PBEsol+DMFT run on WMoSiGe3 [Cm] finished: largest lasting magnetic moment of any d shell in the paramagnetic regime = 0.032 μB, maximum equal-time d-shell moment = 1.697 μB, quasiparticle mass renormalisation = 1.031
PBEsol+DMFT run on GaZnNiLa [R3m] finished: largest lasting magnetic moment of any d shell in the paramagnetic regime = 0.075 μB, maximum equal-time d-shell moment = 0.972 μB, quasiparticle mass renormalisation = 1.104
PBEsol+DMFT run on Co₆TiZr₂Sc₃ [Cmmm], under biaxial strain of -2.4% in the (001) plane finished: largest lasting magnetic moment of any d shell in the paramagnetic regime = 0.351 μB, maximum equal-time d-shell moment = 1.608 μB, quasiparticle mass renormalisation = 1.574
PBEsol+DMFT run on WVSb₄ [Cm] finished: largest lasting magnetic moment of any d shell in the paramagnetic regime = 0.507 μB, maximum equal-time d-shell moment = 1.998 μB, quasiparticle mass renormalisation = 1.314
PBEsol+DMFT run on IrAgNiCo [Pmm2], +0.5% strain applied along the [010] axis finished: largest lasting magnetic moment of any d shell in the paramagnetic regime = 1.223 μB, maximum equal-time d-shell moment = 1.778 μB, quasiparticle mass renormalisation = 2.654
PBEsol+DMFT run on Zn₃RuCd₂ [R-3m] finished: largest lasting magnetic moment of any d shell in the paramagnetic regime = 0.093 μB, maximum equal-time d-shell moment = 1.320 μB, quasiparticle mass renormalisation = 1.089
PBEsol+DMFT run on Ni₂LaPN [Cmcm] finished: largest lasting magnetic moment of any d shell in the paramagnetic regime = 0.104 μB, maximum equal-time d-shell moment = 1.062 μB, quasiparticle mass renormalisation = 1.373
PBEsol+DMFT run on Mo₂TaHf [Fm-3m] finished: largest lasting magnetic moment of any d shell in the paramagnetic regime = 0.164 μB, maximum equal-time d-shell moment = 1.760 μB, quasiparticle mass renormalisation = 1.102
PBEsol+DMFT run on TiNa₃KS₄ [P-43m] finished: largest lasting magnetic moment of any d shell in the paramagnetic regime = 0.000 μB, maximum equal-time d-shell moment = 1.483 μB
PBEsol+DMFT run on TiIrPtAu [Pmmm], on the lattice of TiIrPtNi finished: largest lasting magnetic moment of any d shell in the paramagnetic regime = 0.101 μB, maximum equal-time d-shell moment = 1.570 μB, quasiparticle mass renormalisation = 1.092
PBEsol+DMFT run on NbVP₂ [P-3m1] finished: largest lasting magnetic moment of any d shell in the paramagnetic regime = 0.335 μB, maximum equal-time d-shell moment = 1.901 μB, quasiparticle mass renormalisation = 1.305
PBEsol+DMFT run on VHgCdO₄ [Cm] finished: largest lasting magnetic moment of any d shell in the paramagnetic regime = 1.019 μB, maximum equal-time d-shell moment = 1.583 μB
PBEsol+DMFT run on WNbSi [Fmmm], cell parameters taken from HfWSi finished: largest lasting magnetic moment of any d shell in the paramagnetic regime = 0.122 μB, maximum equal-time d-shell moment = 1.731 μB, quasiparticle mass renormalisation = 1.055
PBEsol+DMFT run on Pt₃PdNi₂Sb₆ [R-3] finished: largest lasting magnetic moment of any d shell in the paramagnetic regime = 0.089 μB, maximum equal-time d-shell moment = 0.971 μB, quasiparticle mass renormalisation = 1.119
PBEsol+DMFT run on ordered Hf₀.₅Ti₀.₅Zn [Fm-3m] finished: largest lasting magnetic moment of any d shell in the paramagnetic regime = 0.212 μB, maximum equal-time d-shell moment = 1.725 μB, quasiparticle mass renormalisation = 1.189
PBEsol+DMFT run on AlRhCaSi₂ [I-4m2] finished: largest lasting magnetic moment of any d shell in the paramagnetic regime = 0.043 μB, maximum equal-time d-shell moment = 1.116 μB, quasiparticle mass renormalisation = 1.036
PBEsol+DMFT run on GaNi₄Sc [F-43m] finished: largest lasting magnetic moment of any d shell in the paramagnetic regime = 0.079 μB, maximum equal-time d-shell moment = 1.014 μB, quasiparticle mass renormalisation = 1.424
PBEsol+DMFT run on Fe₃Ge [Pm-3m], under biaxial strain of -1.6% in the (001) plane finished: largest lasting magnetic moment of any d shell in the paramagnetic regime = 1.781 μB, maximum equal-time d-shell moment = 2.317 μB
PBEsol+DMFT run on ordered W₀.₅Mo₀.₅O₂ [Cmmm], -1.5% strain applied along the [001] axis finished: largest lasting magnetic moment of any d shell in the paramagnetic regime = 0.184 μB, maximum equal-time d-shell moment = 1.669 μB, quasiparticle mass renormalisation = 1.155
PBEsol+DMFT run on VTa₃ [P2/m] finished: largest lasting magnetic moment of any d shell in the paramagnetic regime = 0.598 μB, maximum equal-time d-shell moment = 1.970 μB, quasiparticle mass renormalisation = 1.231
PBEsol+DMFT run on ordered Hf₁.₅Ti₀.₅CN [P-6m2] finished: largest lasting magnetic moment of any d shell in the paramagnetic regime = 0.124 μB, maximum equal-time d-shell moment = 1.450 μB, quasiparticle mass renormalisation = 1.093
PBEsol+DMFT run on RuTa₃ [Immm] finished: largest lasting magnetic moment of any d shell in the paramagnetic regime = 0.024 μB, maximum equal-time d-shell moment = 1.513 μB, quasiparticle mass renormalisation = 1.023
PBEsol+DMFT run on VNiIrPt [Pmmm] finished: largest lasting magnetic moment of any d shell in the paramagnetic regime = 0.424 μB, maximum equal-time d-shell moment = 1.869 μB, quasiparticle mass renormalisation = 1.388
PBEsol+DMFT run on TaVN2 [Pmma] finished: largest lasting magnetic moment of any d shell in the paramagnetic regime = 0.226 μB, maximum equal-time d-shell moment = 1.738 μB, quasiparticle mass renormalisation = 1.284
PBEsol+DMFT run on InPt₂Ti₂Sb [I-42d] finished: largest lasting magnetic moment of any d shell in the paramagnetic regime = 0.063 μB, maximum equal-time d-shell moment = 1.600 μB
PBEsol+DMFT run on InPdPt [C2/m] finished: largest lasting magnetic moment of any d shell in the paramagnetic regime = 0.010 μB, maximum equal-time d-shell moment = 0.696 μB, quasiparticle mass renormalisation = 1.014
PBEsol+DMFT run on InNbTa₂ [P4/mmm], cell parameters taken from Zr₂NbIn finished: largest lasting magnetic moment of any d shell in the paramagnetic regime = 0.000 μB, maximum equal-time d-shell moment = 1.674 μB, quasiparticle mass renormalisation = 1.016
PBEsol+DMFT run on PtTiSi [F-43m], under 3 GPa finished: largest lasting magnetic moment of any d shell in the paramagnetic regime = 0.000 μB, maximum equal-time d-shell moment = 1.574 μB
PBEsol+DMFT run on Mo₂MgO₄ [Fd-3m] finished: largest lasting magnetic moment of any d shell in the paramagnetic regime = 0.404 μB, maximum equal-time d-shell moment = 1.775 μB, quasiparticle mass renormalisation = 1.501
PBEsol+DMFT run on ordered Nb₀.₅Ta₀.₅W₀.₅Mo₀.₅ [Cmm2] finished: largest lasting magnetic moment of any d shell in the paramagnetic regime = 0.059 μB, maximum equal-time d-shell moment = 1.750 μB, quasiparticle mass renormalisation = 1.047
PBEsol+DMFT run on NiPtGeSi [Pmn2₁] finished: largest lasting magnetic moment of any d shell in the paramagnetic regime = 0.044 μB, maximum equal-time d-shell moment = 0.986 μB, quasiparticle mass renormalisation = 1.114
PBEsol+DMFT run on B2 PdMn [Pm-3m], under biaxial strain of -1% in the (110) plane (remark: not the ground state) finished: largest lasting magnetic moment of any d shell in the paramagnetic regime = 3.970 μB, maximum equal-time d-shell moment = 4.047 μB